Simulation summary

compound	space group	system	method	change in mean ¹⁹F isotropic shielding with volume [ppm per %]	largest ¹⁹F CSA span (Ω) [ppm]
MgPdF6	R-3	element: F	PBEsol	0.87	168